DFT results

compound, case, method, remark, result
amorphous In-Ga-Zn oxide (In:Ga:Zn = 3:1:1), "O atom (bonded to 2 In and 1 Ga at 1.86 to 2.19 Å), defect-free, quenched sample 6", r²SCAN with semicore states, such values missed their lab check; a learned potential made the glass, ¹⁷O quadrupole coupling constant (C_Q) 5.16 MHz
amorphous In-Zn oxide (In:Zn = 5:1), "O atom (bonded to 3 In at 2.05 to 2.13 Å), defect-free, quenched sample 3", r²SCAN with semicore states, such values missed their lab check; a learned potential made the glass, ¹⁷O quadrupole coupling constant (C_Q) 3.89 MHz
amorphous oxide of In and Zn in the atomic ratio 2:1, "O atom (bonded to 3 In and 1 Zn; 2.99 Å from the defect) at an O vacancy holding one H (charge -1; as H on metal; the missing O was bonded to 3 In; nearest metals In at 1.8 Å, In at 2.0 Å, In at 3.0 Å, In at 3.5 Å and Zn at 3.5 Å)", LAK on r²SCAN geometries, "such values missed their lab check; a learned potential made the glass; it may ionize in a larger cell; metals trap two of the electrons, and in HSE06 such forms are almost never as stable as charge +1; includes a lasting rearrangement of the glass", ¹⁷O quadrupole coupling constant (C_Q) 2.28 MHz
amorphous Ga2O3, "O atom (bonded to 3 Ga; 3.68 Å from the defect) at interstitial H (charge +1; as a hydroxyl; nearest metals Ga at 2.4 Å, Ga at 2.4 Å, Ga at 2.8 Å, Ga at 3.0 Å and Ga at 3.3 Å)", LAK on r²SCAN geometries, such values missed their lab check; a learned potential made the glass, ¹⁷O quadrupole coupling constant (C_Q) 5.55 MHz
amorphous In-Ga-Zn-O (In:Ga:Zn = 1:4:1), "O atom (bonded to 1 In and 2 Ga at 1.85 to 2.07 Å), defect-free, quenched sample 6", LAK on r²SCAN geometries, such values missed their lab check; a learned potential made the glass, ¹⁷O quadrupole coupling constant (C_Q) 5.51 MHz
amorphous oxide of Ga and Zn in the atomic ratio 1:1, "O atom (bonded to 2 Ga and 1 Zn; 2.03 Å from the defect) at an O vacancy holding one H (charge +1; as H on metal; the missing O was bonded to 2 Ga and 1 Zn; nearest metals Ga at 1.8 Å, Ga at 1.9 Å, Zn at 2.6 Å, Zn at 2.9 Å and Ga at 3.3 Å)", r2SCAN, such values missed their lab check; a learned potential made the glass, ¹⁷O quadrupole coupling constant (C_Q) 5.08 MHz; asymmetry parameter of the nuclear quadrupole interaction 0.46
amorphous In-Ga-Zn-O (In:Ga:Zn = 2:1:3), "O atom (neighbours Ga at 1.81 Å (which has 3 O), Ga at 1.88 Å (5 O), In at 2.12 Å (5 O); 2.1 Å from the defect) at an O vacancy with one H 3.6 Å away (charge -1; as H on metal; the missing O was bonded to 1 In, 2 Ga and 1 Zn; the metals nearest to the vacant site are Ga at 1.3 Å, In at 1.7 Å, Zn at 2.7 Å, Ga at 3.1 Å and Zn at 3.3 Å)", r2SCAN, "such values missed their lab check; a learned potential made the glass; metals trap two of the electrons, and in HSE06 such forms are almost never as stable as charge +1", ¹⁷O quadrupole coupling constant (C_Q) 5.05 MHz; asymmetry parameter of the nuclear quadrupole interaction 0.28
amorphous InGaZnO4 of low density (5.24 g/cm³), "O atom (bonded to 1 Ga and 3 Zn; 3.20 Å from the defect) at an O vacancy with one H 3.7 Å away (charge -1; as H on metal; the missing O was bonded to 1 In and 2 Zn; the metals nearest to the vacant site are In at 1.7 Å, Zn at 1.8 Å, Zn at 1.9 Å, Zn at 2.5 Å and Zn at 3.2 Å)", LAK on r²SCAN geometries, "such values missed their lab check; a learned potential made the glass; metals trap two of the electrons, and in HSE06 such forms are almost never as stable as charge +1", ¹⁷O quadrupole coupling constant (C_Q) -2.62 MHz
amorphous In-Ga-Zn-O (In:Ga:Zn = 3:2:1), "O atom (bonded to 2 In, 1 Ga and 1 Zn; 3.24 Å from the defect) at interstitial H (charge -1; as H on metal; nearest metals In at 1.8 Å, In at 1.9 Å, Ga at 2.9 Å, Ga at 3.0 Å and Ga at 3.1 Å)", r2SCAN, such values missed their lab check; a learned potential made the glass; usually not the lowest form at this charge; includes a lasting rearrangement of the glass, ¹⁷O quadrupole coupling constant (C_Q) 1.28 MHz; asymmetry parameter of the nuclear quadrupole interaction 0.29
amorphous oxide of Ga and Zn in the atomic ratio 2:1, "O atom (bonded to 2 Ga and 1 Zn; 2.71 Å from the defect) at interstitial H (charge -1; as H on metal; nearest metals Zn at 1.6 Å, Ga at 1.9 Å, Ga at 2.9 Å, Ga at 2.9 Å and Ga at 3.0 Å)", HSE06 on r²SCAN geometries, such values missed their lab check; a learned potential made the glass; usually not the lowest form at this charge, ¹⁷O quadrupole coupling constant (C_Q) 6.08 MHz
amorphous oxide of In and Ga in the atomic ratio 2:1, "O atom (bonded to 2 In and 1 Ga; 1.89 Å from the defect) at interstitial H (charge +1; as a hydroxyl; nearest metals In at 2.5 Å, In at 2.7 Å, In at 2.7 Å, In at 2.8 Å and In at 2.9 Å)", r2SCAN, such values missed their lab check; a learned potential made the glass, ¹⁷O quadrupole coupling constant (C_Q) 4.39 MHz; asymmetry parameter of the nuclear quadrupole interaction 0.53
amorphous In-Zn oxide (In:Zn = 1:3), "O atom (bonded to 1 In and 3 Zn; 3.33 Å from the defect) at interstitial H (charge -1; as a hydroxyl; nearest metals In at 2.6 Å, Zn at 2.7 Å, In at 2.7 Å, Zn at 2.9 Å and Zn at 2.9 Å)", LAK on r²SCAN geometries, "such values missed their lab check; a learned potential made the glass; it may ionize in a larger cell; metals trap two of the electrons, and in HSE06 such forms are almost never as stable as charge +1; includes a lasting rearrangement of the glass; the sign means little, as η is near 1", ¹⁷O quadrupole coupling constant (C_Q) 2.19 MHz
amorphous In-Ga-Zn-O (In:Ga:Zn = 4:1:1), "O atom (bonded to 4 In; 2.96 Å from the defect) at interstitial H (charge +1; as a hydroxyl; nearest metals In at 2.5 Å, In at 2.6 Å, In at 2.6 Å, In at 2.7 Å and Ga at 2.8 Å)", LAK on r²SCAN geometries, "such values missed their lab check; a learned potential made the glass; the sign means little, as η is near 1", ¹⁷O quadrupole coupling constant (C_Q) 1.09 MHz
amorphous oxide of Ga and Zn in the atomic ratio 5:1, "O atom (bonded to 3 Ga; 3.36 Å from the defect) at interstitial H (charge -1; as a hydroxyl; nearest metals Ga at 2.4 Å, Ga at 2.5 Å, Ga at 2.8 Å, Ga at 3.0 Å and Ga at 3.2 Å)", LAK on r²SCAN geometries, such values missed their lab check; a learned potential made the glass; metals trap two of the electrons; includes a lasting rearrangement of the glass, ¹⁷O quadrupole coupling constant (C_Q) 5.23 MHz
amorphous In-Ga-Zn-O (In:Ga:Zn = 1:1:4), "O atom (bonded to 1 In and 3 Zn; 3.97 Å from the defect) at an O vacancy with one H 3.8 Å away (charge -1; as H on metal; the missing O was bonded to 1 In, 1 Ga and 2 Zn; the metals nearest to the vacant site are Zn at 1.6 Å, In at 1.6 Å, Zn at 2.1 Å, Zn at 2.4 Å and Ga at 2.9 Å)", LAK on r²SCAN geometries, "such values missed their lab check; a learned potential made the glass; it may ionize in a larger cell; metals trap two of the electrons, and in HSE06 such forms are almost never as stable as charge +1", ¹⁷O quadrupole coupling constant (C_Q) 1.77 MHz
amorphous oxide of In and Zn in the atomic ratio 1:2, "O atom (bonded to 3 In and 1 Zn; 3.34 Å from the defect) at interstitial H (charge -1; as a hydroxyl; nearest metals Zn at 2.4 Å, Zn at 2.4 Å, In at 2.6 Å, In at 2.7 Å and Zn at 2.7 Å)", LAK on r²SCAN geometries, "such values missed their lab check; a learned potential made the glass; it may ionize in a larger cell; metals trap two of the electrons, and in HSE06 such forms are almost never as stable as charge +1; includes a lasting rearrangement of the glass", ¹⁷O quadrupole coupling constant (C_Q) 1.95 MHz
amorphous oxide of Ga and Zn in the atomic ratio 1:2, "O atom (bonded to 1 Ga and 3 Zn; 3.63 Å from the defect) at an O vacancy with one H 3.9 Å away (charge -1; as H on metal; the missing O was bonded to 4 Zn; the metals nearest to the vacant site are Zn at 1.6 Å, Zn at 1.8 Å, Zn at 1.9 Å, Zn at 2.1 Å and Zn at 2.9 Å)", r2SCAN, "such values missed their lab check; a learned potential made the glass; it may ionize in a larger cell; metals trap two of the electrons, and in HSE06 such forms are almost never as stable as charge +1", ¹⁷O quadrupole coupling constant (C_Q) 1.84 MHz; asymmetry parameter of the nuclear quadrupole interaction 0.18
amorphous oxide of In and Ga in the atomic ratio 1:2, "O atom (bonded to 1 In and 2 Ga at 1.82 to 2.09 Å), defect-free, quenched sample 5", LAK on r²SCAN geometries, such values missed their lab check; a learned potential made the glass, ¹⁷O quadrupole coupling constant (C_Q) 3.39 MHz
amorphous oxide of In and Ga in the atomic ratio 3:1, "O atom (bonded to 1 In and 2 Ga; 2.64 Å from the defect) at an O vacancy (charge +2; the missing O was bonded to 3 In and 1 Ga; nearest metals In at 2.0 Å, In at 2.0 Å, Ga at 2.2 Å, In at 2.6 Å and Ga at 3.7 Å)", HSE06 on r²SCAN geometries, such values missed their lab check; a learned potential made the glass, ¹⁷O quadrupole coupling constant (C_Q) 5.19 MHz
amorphous In-Ga-Zn-O (In:Ga:Zn = 2:1:2), "O atom (neighbours Zn at 1.97 Å (which has 4 O), In at 2.05 Å (4 O), In at 2.17 Å (6 O), Zn at 2.44 Å (5 O); 2.22 Å from the defect) at an O vacancy (charge +2; the missing O was bonded to 2 In, 1 Ga and 1 Zn; nearest metals Zn at 2.0 Å, Ga at 2.5 Å, In at 2.6 Å, In at 2.7 Å and Ga at 2.8 Å)", LAK on r²SCAN geometries, such values missed their lab check; a learned potential made the glass, ¹⁷O quadrupole coupling constant (C_Q) -3.44 MHz; asymmetry parameter of the nuclear quadrupole interaction 0.82
amorphous In2O3, "O atom (bonded to 3 In; 3.00 Å from the defect) at an O vacancy (charge 0; the missing O was bonded to 3 In; nearest metals In at 1.8 Å, In at 2.0 Å, In at 2.6 Å, In at 3.5 Å and In at 3.8 Å)", HSE06 on r²SCAN geometries, such values missed their lab check; a learned potential made the glass; the structure isn't a minimum in HSE06, ¹⁷O quadrupole coupling constant (C_Q) 5.83 MHz
amorphous In-Ga-Zn-O (In:Ga:Zn = 1:3:2), "O atom (bonded to 1 In, 1 Ga and 2 Zn at 1.90 to 2.33 Å), defect-free, quenched sample 6", LAK on r²SCAN geometries, such values missed their lab check; a learned potential made the glass, ¹⁷O quadrupole coupling constant (C_Q) 4.36 MHz
amorphous In-Ga-Zn oxide (In:Ga:Zn = 1:2:1), "O atom (bonded to 2 Ga and 1 Zn; to 2 Ga and 2 Zn without the defect; 2.82 Å from the defect) at an O vacancy (charge +2; the missing O was bonded to 2 Ga and 1 Zn; nearest metals Ga at 2.5 Å, Zn at 2.7 Å, Ga at 2.7 Å, Ga at 2.9 Å and Ga at 3.1 Å)", HSE06 on r²SCAN geometries, such values missed their lab check; a learned potential made the glass, ¹⁷O quadrupole coupling constant (C_Q) 2.13 MHz
amorphous oxide of In and Ga in the atomic ratio 1:5, "O atom (bonded to 2 In and 1 Ga at 1.86 to 2.26 Å), defect-free, quenched sample 3", r²SCAN with semicore states, such values missed their lab check; a learned potential made the glass, ¹⁷O quadrupole coupling constant (C_Q) 3.96 MHz
amorphous In-Ga-Zn oxide (In:Ga:Zn = 1:1:2), "O atom (bonded to 2 Ga and 1 Zn; 2.76 Å from the defect) at an O vacancy holding one H (charge +1; as H on metal; the missing O was bonded to 2 Ga and 1 Zn; nearest metals Ga at 1.7 Å, Zn at 2.1 Å, Ga at 2.4 Å, Zn at 3.5 Å and Zn at 3.6 Å)", HSE06 on r²SCAN geometries, such values missed their lab check; a learned potential made the glass, ¹⁷O quadrupole coupling constant (C_Q) 5.49 MHz
amorphous In-Ga-Zn oxide (In:Ga:Zn = 1:3:6), "O atom (bonded to 1 In, 1 Ga and 2 Zn; 3.31 Å from the defect) at an O vacancy holding one H (charge -1; as H on metal; the missing O was bonded to 1 In, 1 Ga and 2 Zn; nearest metals Zn at 1.5 Å, Ga at 1.7 Å, Zn at 2.0 Å, In at 2.6 Å and Ga at 3.5 Å)", HSE06 on r²SCAN geometries, "such values missed their lab check; a learned potential made the glass; metals trap two of the electrons, and in HSE06 such forms are almost never as stable as charge +1", ¹⁷O quadrupole coupling constant (C_Q) -2.46 MHz
amorphous In-Ga oxide (In:Ga = 1:1), "O atom (bonded to 1 In and 2 Ga; 3.71 Å from the defect) at an O vacancy with one H 3.7 Å away (charge -1; as H on metal; the missing O was bonded to 1 In and 2 Ga; the metals nearest to the vacant site are In at 1.5 Å, In at 2.0 Å, In at 2.4 Å, In at 3.3 Å and Ga at 3.3 Å)", LAK on r²SCAN geometries, "such values missed their lab check; a learned potential made the glass; it may ionize in a larger cell; metals trap two of the electrons, and in HSE06 such forms are almost never as stable as charge +1", ¹⁷O quadrupole coupling constant (C_Q) 5.01 MHz
amorphous In-Ga-Zn oxide (In:Ga:Zn = 2:3:1), "O atom (bonded to 2 In and 2 Ga; 2.65 Å from the defect) at an O vacancy holding one H (charge +1; as H on metal; the missing O was bonded to 2 In and 2 Ga; nearest metals Ga at 1.9 Å, Ga at 2.4 Å, In at 2.4 Å, In at 2.8 Å and In at 3.4 Å)", LAK on r²SCAN geometries, such values missed their lab check; a learned potential made the glass, ¹⁷O quadrupole coupling constant (C_Q) -2.97 MHz